Task: estimate the r²SCAN result for interstitial P at the Σ9 (114)[1-10] symmetric tilt grain boundary in bcc W (one P atom per 0.21 nm² of boundary, pulled along its normal at 0 K with the lateral lattice held, 34-site bicrystal 4.5 Å across at its narrowest with boundaries 13 Å apart) (remark: not checked against measurements).
Answer: theoretical tensile strength change compared with the solute-free boundary -15.5 %